First-principles data

compound  space group  case  method  remark  result
ZnHg$_{4}$Se$_{2}$Te$_{3}$  I-4m2  in the CdHg$_{4}$Se$_{2}$Te$_{3}$ lattice  DFT-r2SCAN  -  mean distance to the nearest neighbour 2.742 Å; mean distance from the Zn site to its 4 nearest neighbours 2.709 Å
cesium potassium lead fluoride CsKPbF$_{6}$  P3m1  (0001) plane strained biaxially by -3%, remaining dimensions unchanged  DFT-r2SCAN  -  mean distance to the nearest neighbour 2.248 Å; shortest distance from F to its first shell of neighbours 2.068 Å; longest distance from F to its first shell of neighbours 2.076 Å
molybdenum aluminum boride MoAlB$_{4}$  P6/mmm  ε = -2.4% along [1-100], all other strain components zero  DFT-PBEsol  -  mean distance to the nearest neighbour 1.912 Å; shortest distance from B to its first shell of neighbours 1.686 Å; longest distance from B to its first shell of neighbours 1.698 Å
niobium osmium arsenide NbOsAs  F-43m  in the NbOsSb lattice  DFT-r2SCAN  -  mean distance to the nearest neighbour 2.685 Å; mean distance from the As site to its 4 nearest neighbours 2.685 Å
titanium zirconium tin selenide TiZrSnSe$_{6}$  R3  in the HfZrSnSe$_{6}$ lattice  r2SCAN+rVV10  -  mean distance to the nearest neighbour 2.622 Å; mean distance from the Ti site to its 6 nearest neighbours 2.595 Å
CrSbF$_{6}$  R-3  shear strain of +1.5% between the [1-100] and [0001] directions  DFT-HSE06  -  mean distance to the nearest neighbour 1.948 Å; shortest distance from Sb to its first shell of neighbours 2.188 Å; longest distance from Sb to its first shell of neighbours 2.199 Å
iron silicide Fe$_{2}$Si  P-3m1  shear strain of +1.5% between the [0001] and [11-20] directions  DFT-PBEsol  -  mean distance to the nearest neighbour 2.353 Å; shortest distance from Si to its first shell of neighbours 2.336 Å; longest distance from Si to its first shell of neighbours 2.413 Å
Ti3Au2NiGaAl2  Amm2  on the lattice of Ti3Rh2NiGaAl2  DFT-r2SCAN  -  mean distance to the nearest neighbour 2.525 Å; mean distance from the Au site to its 11 nearest neighbours 2.743 Å
Zn$_{2}$Hg$_{4}$Se$_{3}$S$_{3}$  P1  in the Cd$_{2}$Hg$_{4}$Se$_{3}$S$_{3}$ lattice  DFT-r2SCAN  -  mean distance to the nearest neighbour 2.515 Å; mean distance from the Zn site to its 4 nearest neighbours 2.458 Å
Ga$_{2}$BP$_{3}$  Imm2  in the Al$_{2}$BP$_{3}$ lattice  DFT-PBEsol  -  mean distance to the nearest neighbour 2.114 Å; mean distance from the Ga site to its 4 nearest neighbours 2.345 Å
HfV2WN4  Pmm2  on the lattice of HfNb2WN4  DFT-r2SCAN  -  mean distance to the nearest neighbour 2.171 Å; mean distance from the V site to its 6 nearest neighbours 2.219 Å
LuSi  Cmcm  on the lattice of HfSi  DFT-r2SCAN  -  mean distance to the nearest neighbour 2.550 Å; mean distance from the Lu site to its 7 nearest neighbours 2.750 Å
AgCuCdSnSeS$_{3}$  P1  (010) plane strained biaxially by +3%, remaining dimensions unchanged  DFT-r2SCAN  -  mean distance to the nearest neighbour 2.453 Å; shortest distance from Sn to its first shell of neighbours 2.476 Å; longest distance from Sn to its first shell of neighbours 2.584 Å
ordered In$_{0.8}$Al$_{0.2}$As  I-4m2  in the In$_{4}$AlP$_{5}$ lattice  DFT-r2SCAN  -  mean distance to the nearest neighbour 2.505 Å; mean distance from the As site to its 4 nearest neighbours 2.520 Å
cinnabar-type HgO  -  biaxially strained by +4.5% in the (11-20) plane  r2SCAN+D3(BJ)  doubtful  mean distance to the nearest neighbour 2.027 Å; shortest distance from Hg to its first shell of neighbours 2.026 Å; longest distance from Hg to its first shell of neighbours 2.030 Å
Ba-Zn compound Ba$_{2}$Zn  Amm2  in the Ba$_{2}$Au lattice  DFT-r2SCAN  -  mean distance to the nearest neighbour 3.381 Å; mean distance from the Zn site to its 7 nearest neighbours 3.397 Å